DFT results

Crystal, Symmetry, Theory, Remark, Formation energy [eV/atom]
hafnium tungsten oxide HfWO₅, "Amm2, #38", r²SCAN+rVV10, doubtful: it includes the strain energy of another functional's geometry, -2.85
Nb₈Ni₂SbSi, "P422, #89", RPBE, doubtful: it includes the strain energy of another functional's geometry, -0.18
lithium silver bismuth oxide LiAgBi₂O₆, "R32, #155", GGA-PBEsol, -, -0.94
Co₆Ga₂HfNbTa₂, "P3m1, #156", r²SCAN, doubtful: it includes the strain energy of another functional's geometry, -0.21
CrSe2, Fd-3m, rev-vdW-DF2, -, -0.41
CaHfO₆PbSr, "F4̄3m, #216", SevenNet-l3i5 (machine-learned potential), -, -2.43
CdSnS2, I4/mcm, GGA-PBE, doubtful: it relaxed to a cell whose proportions differ from the given one's by over 8%, -0.10
TaRu2Ag, Fm-3m, MACE-MPA-0 (machine-learned potential), -, 0.12